First-principles data

1. V5Ir (Cmmm, No. 65): SevenNet-l3i5 (machine-learned potential) arithmetic mean of the Voigt and Reuss shear moduli 52.82 GPa, E_VRH 146.3 GPa, isotropic Poisson ratio (VRH) 0.385, longitudinal sound velocity v_l (polycrystalline) 5.627 km s⁻¹, transverse elastic wave velocity in the polycrystal 2.431 km s⁻¹, Debye temperature derived from elastic moduli 340.6 K
2. HfW2N2 (Immm, No. 71): PET-MAD-S 1.6 (machine-learned potential) arithmetic mean of the Voigt and Reuss shear moduli 115.5 GPa, E_VRH 306.6 GPa, isotropic Poisson ratio (VRH) 0.327, longitudinal sound velocity v_l (polycrystalline) 5.321 km s⁻¹, transverse elastic wave velocity in the polycrystal 2.697 km s⁻¹, Debye temperature derived from elastic moduli 393.0 K
3. YHTe2 (P21/m, No. 11): PET-OMAD-S+D3(BJ) (machine-learned potential) arithmetic mean of the Voigt and Reuss shear moduli 16.24 GPa, E_VRH 40.72 GPa, maximum zone-centre vibrational frequency of the computational cell 2005 cm⁻¹, isotropic Poisson ratio (VRH) 0.253
4. VPd (P4/mmm): PET-OMat-S (machine-learned potential) arithmetic mean of the Voigt and Reuss shear moduli 92.81 GPa, E_VRH 238.2 GPa, single-crystal elastic constant C11 371.1 GPa, single-crystal elastic constant C12 66.14 GPa, single-crystal elastic constant C13 111.8 GPa, single-crystal elastic constant C33 326.6 GPa
5. Mg4SiGe (R-3m): DFT (r2SCAN) arithmetic mean of the Voigt and Reuss shear moduli 50.96 GPa, E_VRH 118.2 GPa, single-crystal elastic constant C11 125.7 GPa, single-crystal elastic constant C12 23.80 GPa, single-crystal elastic constant C13 24.41 GPa
6. Mg3STe2 (Imm2, No. 44): PET-OMAD-S (machine-learned potential) arithmetic mean of the Voigt and Reuss shear moduli 13.51 GPa, E_VRH 36.39 GPa, isotropic Poisson ratio (VRH) 0.347, longitudinal sound velocity v_l (polycrystalline) 4.111 km s⁻¹, transverse elastic wave velocity in the polycrystal 1.991 km s⁻¹, Debye temperature derived from elastic moduli 216.2 K
7. ordered CaAuAs0.5P0.5 (P3m1, No. 156): hybrid DFT (HSE06) (remark: doubtful) arithmetic mean of the Voigt and Reuss shear moduli 35.38 GPa, E_VRH 90.92 GPa, single-crystal elastic constant C11 165.0 GPa, single-crystal elastic constant C12 85.17 GPa, single-crystal elastic constant C13 26.72 GPa, single-crystal elastic constant C33 86.15 GPa
8. Mg3Sc4Ru (P4/mmm, No. 123): SevenNet-l3i5 (machine-learned potential) arithmetic mean of the Voigt and Reuss shear moduli 22.10 GPa, E_VRH 58.46 GPa, single-crystal elastic constant C11 97.42 GPa, single-crystal elastic constant C12 48.66 GPa, single-crystal elastic constant C13 47.98 GPa, single-crystal elastic constant C33 50.72 GPa
9. Y2Cu2Ga (Cmmm, No. 65): MACE-MPA-0 (machine-learned potential) arithmetic mean of the Voigt and Reuss shear moduli 29.51 GPa, E_VRH 77.78 GPa, isotropic Poisson ratio (VRH) 0.318, longitudinal sound velocity v_l (polycrystalline) 4.243 km s⁻¹, transverse elastic wave velocity in the polycrystal 2.193 km s⁻¹, Debye temperature derived from elastic moduli 268.1 K
10. Mn5Ru (Cmmm): SevenNet-0 (machine-learned potential) (remark: doubtful: it relaxed to a cell whose proportions differ from the given one's by over 8%) arithmetic mean of the Voigt and Reuss shear moduli 66.18 GPa, E_VRH 184.6 GPa, isotropic Poisson ratio (VRH) 0.394, longitudinal sound velocity v_l (polycrystalline) 6.392 km s⁻¹, transverse elastic wave velocity in the polycrystal 2.670 km s⁻¹, Debye temperature derived from elastic moduli 401.8 K
11. Cd2Zn2S3Se (Amm2): PET-MAD-S 1.6 (machine-learned potential) arithmetic mean of the Voigt and Reuss shear moduli 22.47 GPa, E_VRH 60.28 GPa, isotropic Poisson ratio (VRH) 0.342, longitudinal sound velocity v_l (polycrystalline) 4.425 km s⁻¹, transverse elastic wave velocity in the polycrystal 2.170 km s⁻¹, Debye temperature derived from elastic moduli 254.8 K
12. beta-cristobalite SiO2 (I-42d, No. 122): PET-OMAD-S (machine-learned potential) arithmetic mean of the Voigt and Reuss shear moduli 29.59 GPa, E_VRH 61.64 GPa, single-crystal elastic constant C11 81.01 GPa, single-crystal elastic constant C12 -37.95 GPa, single-crystal elastic constant C13 13.37 GPa, single-crystal elastic constant C33 78.18 GPa; vs observed: SiO2 (amorphous): Young's modulus 70 GPa (bulk); SiO2 (amorphous, fused quartz): shear modulus 31 GPa (293 K)
13. CsLaS2O8 (P-3m1): SevenNet-0 (machine-learned potential) arithmetic mean of the Voigt and Reuss shear moduli 8.29 GPa, E_VRH 22.13 GPa, single-crystal elastic constant C11 45.32 GPa, single-crystal elastic constant C12 23.83 GPa, single-crystal elastic constant C13 13.09 GPa, single-crystal elastic constant C33 25.18 GPa
14. ordered In0.2Al0.8P0.6As0.4 (I-4m2, No. 119): PET-MAD-S 1.6 (machine-learned potential) arithmetic mean of the Voigt and Reuss shear moduli 40.79 GPa, E_VRH 102.9 GPa, single-crystal elastic constant C11 133.3 GPa, single-crystal elastic constant C12 27.81 GPa, single-crystal elastic constant C13 53.57 GPa, single-crystal elastic constant C33 109.5 GPa
15. MgLaNi2Sb2 (P-3m1, No. 164): SevenNet-0 (machine-learned potential) arithmetic mean of the Voigt and Reuss shear moduli 22.28 GPa, E_VRH 61.12 GPa, single-crystal elastic constant C11 122.8 GPa, single-crystal elastic constant C12 69.86 GPa, single-crystal elastic constant C13 61.06 GPa, single-crystal elastic constant C33 95.39 GPa
16. Ti3Pt4 (I4/mmm): PET-OMat-S (machine-learned potential) arithmetic mean of the Voigt and Reuss shear moduli 57.01 GPa, E_VRH 154.1 GPa, single-crystal elastic constant C11 201.6 GPa, single-crystal elastic constant C12 163.6 GPa, single-crystal elastic constant C13 143.5 GPa, single-crystal elastic constant C33 258.1 GPa
17. Rb2PdCl2FBr (Amm2, No. 38): DFT-PBEsol arithmetic mean of the Voigt and Reuss shear moduli 7.96 GPa, E_VRH 19.96 GPa, maximum zone-centre vibrational frequency of the computational cell 417.1 cm⁻¹, isotropic Poisson ratio (VRH) 0.254, longitudinal sound velocity v_l (polycrystalline) 2.575 km s⁻¹, transverse elastic wave velocity in the polycrystal 1.478 km s⁻¹
18. FeMn4Ni4 (I4/mmm, No. 139): MACE-MPA-0 (machine-learned potential) (remark: not the ground state) arithmetic mean of the Voigt and Reuss shear moduli 86.38 GPa, E_VRH 200.6 GPa, single-crystal elastic constant C11 212.6 GPa, single-crystal elastic constant C12 -2.17 GPa, single-crystal elastic constant C13 71.65 GPa, single-crystal elastic constant C33 188.5 GPa
19. Ti3Ga5 (Pmmm, No. 47): MACE-MPA-0 (machine-learned potential) arithmetic mean of the Voigt and Reuss shear moduli 63.52 GPa, E_VRH 160.9 GPa, isotropic Poisson ratio (VRH) 0.267, longitudinal sound velocity v_l (polycrystalline) 5.558 km s⁻¹, transverse elastic wave velocity in the polycrystal 3.136 km s⁻¹, Debye temperature derived from elastic moduli 413.7 K
20. BaY2O4 (Cmcm): DFT-PBEsol arithmetic mean of the Voigt and Reuss shear moduli 57.70 GPa, E_VRH 149.8 GPa, isotropic Poisson ratio (VRH) 0.298, longitudinal sound velocity v_l (polycrystalline) 5.868 km s⁻¹, transverse elastic wave velocity in the polycrystal 3.148 km s⁻¹; vs observed: BaY2O4 (orthorhombic, Pnma): Young's modulus 108 GPa
21. cubic double perovskite Sr2AlNbO6: DFT-PBEsol arithmetic mean of the Voigt and Reuss shear moduli 112.6 GPa, E_VRH 279.6 GPa, single-crystal elastic constant C11 318.4 GPa, single-crystal elastic constant C12 111.5 GPa, single-crystal elastic constant C44 119.2 GPa
22. MoW2H3 (Cmcm, No. 63): MACE-MPA-0 (machine-learned potential) arithmetic mean of the Voigt and Reuss shear moduli 119.9 GPa, E_VRH 320.3 GPa, maximum zone-centre vibrational frequency of the computational cell 1159 cm⁻¹, energy of mixing ΔE_mix (reference states: WH and MoH, both in space group P63/mmc) 9.512 meV atom⁻¹, isotropic Poisson ratio (VRH) 0.336, longitudinal sound velocity v_l (polycrystalline) 5.770 km s⁻¹
23. ordered InP0.75As0.25 (P3m1, No. 156): DFT-PBEsol arithmetic mean of the Voigt and Reuss shear moduli 30.09 GPa, E_VRH 77.94 GPa, single-crystal elastic constant C11 107.2 GPa, single-crystal elastic constant C12 46.86 GPa, single-crystal elastic constant C13 34.80 GPa
24. Al2S2Te (C2/m): PET-MAD-S 1.6+D3(BJ) (machine-learned potential) arithmetic mean of the Voigt and Reuss shear moduli 17.70 GPa, E_VRH 44.10 GPa, maximum zone-centre vibrational frequency of the computational cell 479.6 cm⁻¹, isotropic Poisson ratio (VRH) 0.246
25. CdSiF6 (R-3, No. 148): DFT-PBEsol arithmetic mean of the Voigt and Reuss shear moduli 21.21 GPa, E_VRH 48.25 GPa, single-crystal elastic constant C11 45.29 GPa, single-crystal elastic constant C12 -6.26 GPa, single-crystal elastic constant C13 20.21 GPa
26. GeSSe (I212121, No. 24): PET-OMAD-S (machine-learned potential) arithmetic mean of the Voigt and Reuss shear moduli 13.29 GPa, E_VRH 32.27 GPa, isotropic Poisson ratio (VRH) 0.214, longitudinal sound velocity v_l (polycrystalline) 2.990 km s⁻¹, transverse elastic wave velocity in the polycrystal 1.803 km s⁻¹, Debye temperature derived from elastic moduli 203.3 K
27. ordered Ga0.2Sc0.8N (Imm2, No. 44): PET-OMat-S+D3(BJ) (machine-learned potential) arithmetic mean of the Voigt and Reuss shear moduli 47.71 GPa, E_VRH 129.3 GPa, isotropic Poisson ratio (VRH) 0.355, longitudinal sound velocity v_l (polycrystalline) 7.408 km s⁻¹, transverse elastic wave velocity in the polycrystal 3.514 km s⁻¹, Debye temperature derived from elastic moduli 491.5 K
28. Be3Zn5S7Se (P3m1, No. 156): PET-MAD-S 1.6 (machine-learned potential) arithmetic mean of the Voigt and Reuss shear moduli 40.68 GPa, E_VRH 104.2 GPa, single-crystal elastic constant C11 132.0 GPa, single-crystal elastic constant C12 55.56 GPa, single-crystal elastic constant C13 42.53 GPa, single-crystal elastic constant C33 169.3 GPa
29. Ti3Mo5 (P-4m2, No. 115): PET-OMAD-S (machine-learned potential) arithmetic mean of the Voigt and Reuss shear moduli 52.89 GPa, E_VRH 145.4 GPa, single-crystal elastic constant C11 260.0 GPa, single-crystal elastic constant C12 177.1 GPa, single-crystal elastic constant C13 144.5 GPa, single-crystal elastic constant C33 287.6 GPa
30. Rb3AgTe (P63/m, No. 176): SevenNet-l3i5 (machine-learned potential) arithmetic mean of the Voigt and Reuss shear moduli 2.61 GPa, E_VRH 7.42 GPa, single-crystal elastic constant C11 16.77 GPa, single-crystal elastic constant C12 15.89 GPa, single-crystal elastic constant C13 10.14 GPa, single-crystal elastic constant C33 38.66 GPa
31. ordered Mg0.125Cd0.25Zn0.625Te (P3m1, No. 156): PET-OMat-S+D3(BJ) (machine-learned potential) arithmetic mean of the Voigt and Reuss shear moduli 16.27 GPa, E_VRH 43.38 GPa, single-crystal elastic constant C11 64.59 GPa, single-crystal elastic constant C12 34.02 GPa, single-crystal elastic constant C13 27.35 GPa, single-crystal elastic constant C33 84.16 GPa
32. Ga4AlN2As3 (R3m, No. 160): PET-OMAD-S (machine-learned potential) arithmetic mean of the Voigt and Reuss shear moduli 38.32 GPa, E_VRH 100.8 GPa, single-crystal elastic constant C11 135.2 GPa, single-crystal elastic constant C12 70.52 GPa, single-crystal elastic constant C13 54.16 GPa, single-crystal elastic constant C33 197.4 GPa